{"formula": "Zn7CdS7Se", "sg": "P3m1", "xc": "DFT (r2SCAN)", "V/N [A^3/atom]": 21}
{"formula": "C8H7BrO2", "sg": "P-1", "case": "+1% biaxial strain in the (001) plane", "xc": "HSE06+D3(BJ)", "theoretical energy gap [eV]": 3.4}
{"formula": "KAcCl4", "sg": "Fd-3m", "xc": "DFT (PBEsol)", "conduction-band effective mass [mₑ]": 0.99}
{"formula": "H2AlCl5", "sg": "P1", "xc": "DFT (LDA)", "remark": "doubtful: it includes the strain energy of another functional's geometry", "ΔHf [eV/atom]": -1.2}